First-principles data

[DFT (r2SCAN)] monoclinic Ba2LaNbO6 (C2/m, #12): highest zone-centre vibrational wavenumber excluding the longitudinal-optical (LO) shift = 764 1/cm, phonon frequency ω of the strongest Raman-active mode with 120 < ω < 400 cm⁻¹ = 379 1/cm, Raman efficiency of the most intense line between 120 and 400 cm⁻¹ = 59.9 10⁻⁹ per cm and steradian, combined scattering efficiency of all Raman peaks from 120 to 400 cm⁻¹ (longitudinal optical phonons omitted) = 152.3 10⁻⁹ per cm and steradian, integrated intensity of the strongest Raman peak between 120 and 400 cm⁻¹ relative to the whole spectrum = 10 %